First-principles data

orthorhombic VFe$_{3}$Al$_{2}$ (space group Cmmm, #65) by r²SCAN -> crystal density 6.30 g/cm3, energy relative to competing phases 61 meV atom⁻¹, cohesive energy of the solid 4.51 eV/atom, DOS at the Fermi level 0.62 per eV per atom
cubic Na$_{3}$Pt$_{4}$Ge$_{4}$ (space group I$\bar{4}$3m, #217) by r²SCAN -> crystal density 8.51 g/cm3, energy relative to competing phases -26 meV atom⁻¹, cohesive energy of the solid 4.31 eV/atom, DOS at the Fermi level 0.26 per eV per atom
tetragonal Ag$_{16}$PbMg$_{7}$O$_{32}$ (space group I$\bar{4}$, #82), no spin by r²SCAN -> crystal density 6.68 g/cm3, cohesive energy of the solid 3.50 eV/atom, DOS at the Fermi level 0.259 per eV per atom
rhombohedral Mg$_{2}$NiIrO$_{6}$ (space group R3, #146) by r²SCAN+U -> crystal density 6.41 g/cm3, energy relative to competing phases 33 meV atom⁻¹
ErCu4Ag (space group F-43m) by r²SCAN+rVV10 -> crystal density 10.23 g/cm3, energy relative to competing phases -55 meV atom⁻¹, DOS at the Fermi level 0.55 per eV per atom
cubic CaGdAl$_{4}$ (space group F$\bar{4}$3m, #216) by r²SCAN -> crystal density 4.07 g/cm3, energy relative to competing phases 17 meV atom⁻¹, cohesive energy of the solid 3.86 eV/atom, DOS at the Fermi level 0.44 per eV per atom
orthorhombic Bi$_{2}$Ga$_{4}$O$_{9}$ (space group P2$_{1}$2$_{1}$2, #18) by r²SCAN -> crystal density 7.15 g/cm3, energy relative to competing phases -21 meV atom⁻¹, cohesive energy of the solid 4.61 eV/atom
hexagonal AlZr$_{6}$N$_{4}$ (space group P6$_{3}$/mmc, #194) by r²SCAN -> crystal density 6.45 g/cm3, energy relative to competing phases 49 meV atom⁻¹, cohesive energy of the solid 6.69 eV/atom, DOS at the Fermi level 0.31 per eV per atom
Ca5Ni17Ge8 (space group Amm2) by r²SCAN -> crystal density 6.65 g/cm3, energy relative to competing phases -14 meV atom⁻¹, cohesive energy of the solid 4.43 eV/atom, DOS at the Fermi level 0.54 per eV per atom
monoclinic La$_{2}$ZnSnO$_{6}$ (space group P2$_{1}$/c, #14) by r²SCAN -> crystal density 7.05 g/cm3, energy relative to competing phases 19 meV atom⁻¹, cohesive energy of the solid 5.74 eV/atom
DyHf4Ru5 (space group R-3m) by r²SCAN -> crystal density 13.26 g/cm3, energy relative to competing phases 15 meV atom⁻¹, DOS at the Fermi level 0.22 per eV per atom
Sb8Te3 (space group R-3m) by r²SCAN+D4 -> crystal density 6.44 g/cm3, energy relative to competing phases 6 meV atom⁻¹, DOS at the Fermi level 0.05 per eV per atom
tetragonal Zr$_{4}$AlSi (space group I422, #97) by r²SCAN -> crystal density 5.76 g/cm3, energy relative to competing phases 17 meV atom⁻¹, cohesive energy of the solid 5.77 eV/atom, DOS at the Fermi level 0.75 per eV per atom
monoclinic Ca$_{2}$Pd$_{2}$In (space group C2/c, #15) by r²SCAN+rVV10 -> crystal density 5.99 g/cm3, energy relative to competing phases -36 meV atom⁻¹, cohesive energy of the solid 3.94 eV/atom, DOS at the Fermi level 0.28 per eV per atom
orthorhombic BaCuScS$_{3}$ (space group Cmcm, #63) by r²SCAN+rVV10 -> crystal density 4.49 g/cm3, energy relative to competing phases -72 meV atom⁻¹, cohesive energy of the solid 5.21 eV/atom
orthorhombic LiTiVO$_{4}$ (space group Imma, #74) by r²SCAN+U -> crystal density 3.84 g/cm3, energy relative to competing phases -2 meV atom⁻¹